{"compound": "α-PbO", "space_group": "P4/nmm, no. 129", "system": "(001) slab", "method": "r²SCAN+rVV10", "ionization energy [eV]": 4.41}
{"compound": "palmierite-type Ba3Nb2O8", "system": "(10-11) slab", "method": "PBEsol", "ionization energy [eV]": 4.68}
{"compound": "Cd6 Cs2 S7", "space_group": "P-42_1m, no. 113", "system": "(100) slab", "method": "r²SCAN+rVV10", "ionization energy [eV]": 5.37}
{"compound": "Cd1 H6 N2 O6 P2", "space_group": "P2_1, no. 4", "system": "(10-1) slab", "method": "r²SCAN+D4", "ionization energy [eV]": 6.96}
{"compound": "Gd3CuO6", "space_group": "P-1", "system": "(110) surface", "method": "r2SCAN", "ionization energy [eV]": 5.89}
{"compound": "hexagonal BN", "system": "(0001) slab", "method": "r²SCAN+rVV10", "ionization energy [eV]": 6.09}
{"compound": "O7 Sn3 Zn1", "space_group": "P-1, no. 2", "system": "(011) slab", "method": "r2SCAN", "ionization energy [eV]": 7.14}
{"compound": "F6 Sr1 Ti1", "space_group": "Fm-3m, no. 225", "system": "(100) slab", "method": "r2SCAN", "ionization energy [eV]": 9.37}
{"compound": "Hf5 N12 Ta3", "space_group": "R-3, no. 148", "system": "(40-41) slab", "method": "r2SCAN", "ionization energy [eV]": 5.56}
{"compound": "La2 N3 Ti1", "space_group": "Immm, no. 71", "system": "(013) slab", "method": "r2SCAN", "ionization energy [eV]": 2.88}
{"compound": "Ir2 Pb3 S3", "space_group": "R-3, no. 148", "system": "(11-20) slab", "method": "r²SCAN+rVV10", "ionization energy [eV]": 4.24}
{"compound": "Ag2 Cd7 S8", "space_group": "I-4m2, no. 119", "system": "(100) slab", "method": "r²SCAN+rVV10", "ionization energy [eV]": 5.92}
{"compound": "F1 I13 Nb6", "space_group": "Aea2, no. 41", "system": "(010) slab", "method": "r²SCAN+rVV10", "ionization energy [eV]": 5.28}
{"compound": "CaY3MgInSe8", "space_group": "Pmn21", "system": "(010) surface", "method": "r²SCAN+rVV10", "ionization energy [eV]": 6.05}
{"compound": "Ga2 S1 Te1", "space_group": "Pnnm, no. 58", "system": "(010) slab", "method": "r²SCAN+rVV10", "ionization energy [eV]": 5.46}
{"compound": "In3Se3S", "space_group": "P-3m1", "system": "(0001) surface", "method": "r²SCAN+rVV10", "ionization energy [eV]": 4.60}
{"compound": "Ge1 O3 Zn1", "space_group": "C2/m, no. 12", "system": "(100) slab", "method": "PBEsol", "ionization energy [eV]": 7.04}
{"compound": "Bi2 Mo3 O12", "space_group": "Pba2, no. 32", "system": "(110) slab", "method": "r2SCAN", "ionization energy [eV]": 7.65}
{"compound": "Ca2 O4 Ti1", "space_group": "Pbam, no. 55", "system": "(111) slab", "method": "r2SCAN", "ionization energy [eV]": 4.79}
{"compound": "S5 Ti1", "space_group": "Cmcm, no. 63", "system": "(010) slab", "method": "r²SCAN+D4", "ionization energy [eV]": 5.44}
{"compound": "HfH2S", "space_group": "Pmmn", "system": "(011) surface", "method": "r2SCAN", "ionization energy [eV]": 6.18}
{"compound": "Ge4 Lu7 O20 Tl1", "space_group": "P-1, no. 2", "system": "(10-1) slab", "method": "r2SCAN", "ionization energy [eV]": 7.23}
{"compound": "As2 La1 Na3", "space_group": "P-3m1, no. 164", "system": "(0001) slab", "method": "r2SCAN", "ionization energy [eV]": 2.50}
{"compound": "Br18 Cs6 Pb5 Tl1", "space_group": "P-1, no. 2", "system": "(210) slab", "method": "r²SCAN+rVV10", "ionization energy [eV]": 5.39}